Formula	Space group	Theory	Average volume per atom [Å^3/atom]
trigonal Pt2RhMg3	No. 164	SevenNet-0 (machine-learned potential)	15.6
monoclinic Cu2AgLa8	No. 12	r2SCAN	30.7